[DFT-PBEsol] altaite (lead(II) telluride), -1.2% uniaxial deformation along [001] (remark: doubtful): mean clamped-ion dielectric constant = 32.18, directionally averaged long-wavelength refractive index = 5.673; vs experiment: PbTe (NaCl type, Fm-3m): electronic permittivity 34 (4.2 K, from magnetoplasma fit, n-type, strip-line magnetoplasma spectroscopy); unstrained PbTe (Fm-3m): refractive index 5.64
[r²SCAN+D4] diantimony trioxide (P-3m1) (remark: doubtful): mean clamped-ion dielectric constant = 9.964, directionally averaged long-wavelength refractive index = 3.157; vs experiment: Sb2O3 (valentinite): refractive index 2.35 (at 589 nm, anisotropic crystal)
[DFT-PBEsol] AlBN2 (R3m): mean clamped-ion dielectric constant = 4.904, directionally averaged long-wavelength refractive index = 2.215, refractive index difference ne − no = -0.020
[DFT-PBE] trilithium arsenide (P6/mmm) (remark: doubtful): mean clamped-ion dielectric constant = 5.469, directionally averaged long-wavelength refractive index = 2.339; vs experiment: Li3As (P63/mmc): refractive index 2.28 (at 589 nm)